Computed values

## (11-20) CrMoCN surface (P3m1), 7.0 Å thick layer
DFT-PBE results
remark: doubtful
density of states within about 0.2 eV of the Fermi level: 0.560 states/eV per atom

## L12 AlCu3 (Pm-3m), (111) surface, 6.4 Å film
DFT-PBE results
remark: doubtful
density of states within about 0.2 eV of the Fermi level: 0.538 states/eV per atom

## (001) MoPt2-type VPt2 surface, 4.2 Å thick layer
DFT-r2SCAN results
density of states within about 0.2 eV of the Fermi level: 1.653 states/eV per atom

## (110) ordered Ta0.75Nb0.25C surface (P4/mmm), 4.5 Å thick layer
DFT-PBE results
density of states within about 0.2 eV of the Fermi level: 0.308 states/eV per atom

## (0001) BaPb3 surface (R-3m), 14.3 Å thick layer
DFT-PBEsol results
density of states within about 0.2 eV of the Fermi level: 0.457 states/eV per atom

## YMn2GeC (Cmcm), (100) surface, 3.7 Å film
DFT-PBEsol results
density of states within about 0.2 eV of the Fermi level: 0.900 states/eV per atom
spin polarisation near the Fermi level: 0.72 %
largest spin moment on one atom: 1.457 μB

## (001) orthorhombic zirconium ruthenium phosphide surface, 10.9 Å thick layer
DFT-PBEsol results
density of states within about 0.2 eV of the Fermi level: 0.769 states/eV per atom

## (11-20) ordered In0.5Al0.5As0.5Sb0.5 surface (R3m), 7.8 Å thick layer
DFT-PBEsol results
density of states within about 0.2 eV of the Fermi level: 0.266 states/eV per atom

## (100) TiMoGe2Si2 surface (C2), 6.3 Å thick layer
vdW-DF-cx results
density of states within about 0.2 eV of the Fermi level: 0.683 states/eV per atom

## rock-salt ZrN (Fm-3m), (001) surface, 11.4 Å film
DFT-PBEsol results
density of states within about 0.2 eV of the Fermi level: 0.340 states/eV per atom

## CoNi4Al5 (P4/mmm), (110) surface, 6.0 Å film
DFT-PBEsol results
density of states within about 0.2 eV of the Fermi level: 0.534 states/eV per atom

## rhodium, slab cut parallel to the (0001) plane, ~11 Å thick
DFT-PBEsol results
density of states within about 0.2 eV of the Fermi level: 1.652 states/eV per atom

## TiWCr2C2 (P4mm)
RPBE results
density of states within about 0.2 eV of the Fermi level: 0.604 states/eV per atom

## (100) Ni2InSb surface (Pmn2_1), 7.7 Å thick layer
AM05 results
density of states within about 0.2 eV of the Fermi level: 0.585 states/eV per atom

## CoCu (P-6m2), (11-20) surface, 3.7 Å film
DFT-PBEsol results
density of states within about 0.2 eV of the Fermi level: 1.045 states/eV per atom
spin polarisation near the Fermi level: -65.86 %
largest spin moment on one atom: 1.861 μB

## PtSTe (P3m1)
DFT-PBE results
density of states within about 0.2 eV of the Fermi level: 0.245 states/eV per atom
mean Fermi velocity: 4.938 10⁵ m/s